Calculated properties

compound & space group & case & theory & remark & work function [eV] \\
\hline
tetragonal MnTaTi$_{2}$ & P4/mmm & (1 1 0) surface, 16.8 Å thick film & hybrid DFT (HSE06) & - & 4.45 \\
tetragonal Zr$_{3}$Hf$_{2}$C$_{2}$N$_{3}$ & I4/mmm & (1 1 0) surface, 6.9 Å thick film & HSE12s & - & 2.54 \\
hexagonal Ag$_{3}$Ca$_{3}$As$_{2}$Sb & P$\bar{6}$2m & (10$\bar{1}$0) surface, 18.7 Å thick film & DFT (PBEsol) & - & 2.31 \\
tetragonal Pd$_{5}$MnMg$_{4}$ & P4/mmm & (1 1 0) surface, 8.5 Å thick film & r2SCAN+rVV10 & not the ground state & 4.14 \\
tetragonal Au$_{4}$NiY$_{5}$ & P4/mmm & (1 0 1) surface, 6.9 Å thick film & DFT (PBEsol) & - & 3.48 \\
WTa$_{3}$ & - & slab cut parallel to the (110) plane, thickness ~9 Å, Mo replacing the outermost W atoms & DFT (r2SCAN) & - & 4.77 \\
monoclinic Sn$_{2}$TaS$_{2}$Se$_{4}$ & C2/m & two-dimensional crystal, 2 ML & rev-vdW-DF2 & - & 5.58 \\
monoclinic Sn$_{3}$CuAu$_{2}$ & C2/m & (1 0 0) surface, 19.5 Å thick film & DFT (PBEsol) & - & 4.63 \\
orthorhombic CuAgCa$_{4}$N$_{2}$ & Amm2 & (0 1 0) surface, 7.0 Å thick film & optB88-vdW & - & 3.31 \\
Nb5WMn4 & P4/mmm & (101) surface, 6.0 Å film & hybrid DFT (HSE06) & doubtful: the cells may be in different spin or electronic states, so their differences needn't come from the stated change & 4.03 \\
tetragonal Ta$_{2}$Se & P4/nmm & two-dimensional crystal, 1-layer-thick film & r2SCAN+D3(BJ)+SOC & - & 3.67 \\
WTa$_{4}$C$_{5}$ & - & slab cut parallel to the (100) plane, around 14 Å thick, {211} surface in the parent cubic setting, substitutional Hf on the outermost Ta sites & DFT (PBEsol) & - & 3.72 \\